When a surface Hf atom (bonded to 6 O, and to N of the adsorbate; 1.7 Å below the adsorbate-free surface's top heavy atom) beside the adsorbed product of the step O-H* + O-Hf(NEtMe)3* → (O)2Hf(NEtMe)2* + HNEtMe (earlier: Hf(NEtMe)4 binds at O-H and loses NEtMe as HNEtMe) on monoclinic HfO2(-111) hydroxylated to 2.3 bridged and 2.3 terminal OH groups/nm² (0.76 nm⁻² coverage) is calculated with r2SCAN+rVV10 (remark: the product may have lower forms), the shortest Hf-O bond distance is 2.09 Å, the longest Hf-O bond distance is 2.29 Å and the Hf–N(ads) bond length is 2.35 Å.